PET-MAD-S 1.6 (machine-learned potential) run on Hf3ZrO8 in I-42m, -3% uniaxial strain along [001], other dimensions held finished: energy relative to the unstrained cell = 10.68 meV/atom, uniaxial stress, positive in tension = -10.79 GPa
SevenNet-l3i5 (machine-learned potential) run on rhombohedral BiFeO3, (0001)-plane biaxial strain: +0.75% finished: energy relative to the unstrained cell = 1.200 meV/atom, mean in-plane stress, positive in tension = 1.971 GPa
DFT (PBE) run on HfSiC2 in P63mc, +0.5% biaxial strain in the (0001) plane finished: energy relative to the unstrained cell = 0.677 meV/atom, mean in-plane stress, positive in tension = 1.603 GPa
PET-MAD-S 1.6 (machine-learned potential) run on Al2Cu in I4/mmm, -1% strain applied along the [100] axis finished: energy relative to the unstrained cell = 0.561 meV/atom, uniaxial stress, positive in tension = -1.305 GPa
WC run on Sr2ScNbO6 in Amm2, (010)-plane biaxial strain: -1.5% finished: energy relative to the unstrained cell = 5.750 meV/atom, mean in-plane stress, positive in tension = -4.713 GPa
DFT (PBEsol) run on Ir2Pb2O7 in Fd-3m, +1% biaxial strain in the (111) plane finished: energy relative to the unstrained cell = 2.395 meV/atom, mean in-plane stress, positive in tension = 3.469 GPa
SevenNet-0+D3(BJ) (machine-learned potential) run on SiO2 in I4_1/amd, -1.6% strain applied along the [100] axis finished: energy relative to the unstrained cell = 2.843 meV/atom, uniaxial stress, positive in tension = -6.660 GPa
DFT (PBEsol) run on Ga6AsN5 in P31m, (0001)-plane biaxial strain: -1.2% finished: energy relative to the unstrained cell = 4.178 meV/atom, mean in-plane stress, positive in tension = -4.302 GPa